Calculated properties

- SrCa3Po4 (Pm-3m), +0.5% biaxial strain in the (110) plane: r2SCAN volume 36.7 Å³ per atom
- TiNbCo5Ni (Pmm2): PET-OMat-S (machine-learned potential) (remark: without LO-TO splitting) top optical phonon 268 cm⁻¹
- MgTiN2 (R-3m): PBEsol volume 9.7 Å³ per atom
- RhCo3Ag3Cu (P-4m2): PBEsol volume 13.3 Å³ per atom
- SnAt2 (R-3m): rVV10 volume 43.8 Å³ per atom
- Ba2PtNi3 (R-3m): r2SCAN density of states within about 0.2 eV of the Fermi level 0.460 states/eV per atom, shear modulus (Hill average) 25.53 GPa, Young's modulus (Hill average) 69.70 GPa, elastic constant C11 119.7 GPa, elastic constant C12 65.33 GPa, elastic constant C13 70.07 GPa
- MgCuHfO4 (Imma): MACE-MPA-0 (machine-learned potential) bulk modulus 129 GPa
- BaSrZrMnO6 (F-43m), spins 120° spiral: HSE06 largest spin moment on one atom 2.583 μB, energy relative to the parallel start -11.41 meV per Mn atom
- Nb5C4N (R-3m), at 2.5 GPa: MACE-MPA-0 (machine-learned potential) volume 11.2 Å³ per atom
- C2H10N2OTe3W (P21/c): r²SCAN+D3(BJ) calculated smallest direct gap 1.512 eV
- Al2W2O7 (C2/m), at 5 GPa: HSE06 (remark: doubtful: it relaxed to a cell whose proportions differ from the given one's by over 8%) calculated smallest direct gap 0.518 eV
- LiPd2Sb (Fm-3m): HSE06 volume 15.6 Å³ per atom
- VRu3 (Imm2): PBEsol volume 13.2 Å³ per atom
- Y3GaSe2 (Immm): PET-MAD-S 1.6 (machine-learned potential) bulk modulus 72 GPa
- WSe2 (P21/m): RPA@r²SCAN energy of formation -0.50 eV per atom [expt.: WSe2 (P63/mmc): formation enthalpy = -185.5 kJ/mol (powder, 298.15 K, fluorine combustion calorimetry)]
- Ni4ZnGaN2 (P-6m2): PBEsol density of states within about 0.2 eV of the Fermi level 0.758 states/eV per atom